Computed values

Task: estimate the optB88-vdW result for Ti3Nb2Ru5 in P2/m.
Answer: density of states within about 0.2 eV of the Fermi energy 0.753 states/eV per atom

Task: estimate the r2SCAN+SOC result for the Cd<sub>In</sub> defect in Au1 In3 Rh2 Y3 in P-62m, no. 189 (16.7% Cd).
Answer: density of states within about 0.4 eV of the Fermi energy 0.575 states/eV per atom

Task: estimate the rVV10 result for Hf1 S3 Se5 Sn3 in P3m1, no. 156.
Answer: a-axis lattice constant 3.831 angstrom and cell length c 24.14 angstrom

Task: estimate the LDA result for Mo2 Re2 S5 Se1 Te2 in Pm, no. 6 (remark: doubtful: it includes the strain energy of another functional's geometry).
Answer: enthalpy of mixing ΔH<sub>mix</sub> from the Pm end members Mo<sub>2</sub>Re<sub>2</sub>S<sub>5</sub>Te<sub>3</sub> and Mo<sub>2</sub>Re<sub>2</sub>S<sub>5</sub>Se<sub>3</sub> -5.575 meV/atom

Q: What does PBEsol give for the Cd<sub>Al</sub> defect in Al2 Ba2 Ca1 Pt7 in C2/m, no. 12 (1 in 6)?
A: The density of states within about 0.4 eV of the Fermi energy is 0.412 states/eV per atom.

Task: estimate the r²SCAN result for the V<sub>Br</sub><sup>0</sup> defect (site 2 of 3) in Br5 Cl1 La4 in C2/m, no. 12 (30-atom cell, from the pure elements).
Answer: formation energy E<sub>f</sub> 4.3 eV

Task: estimate the HSE06 result for Ir2 Rh1(001) surface in Immm, no. 71 (12.1 Å film).
Answer: calculated E<sub>gap</sub> 0.0 eV

Q: What does PBEsol give for B2 Fe2 N3 Y3(100) surface in I4/mmm, no. 139 (3.4 Å film)?
A: The avg. NN distance r<sub>NN</sub> is 1.859 angstrom, the distance between the top and bottom atomic planes of the slab is 2.305 angstrom and the minimum nearest-neighbour distance is 1.401 angstrom.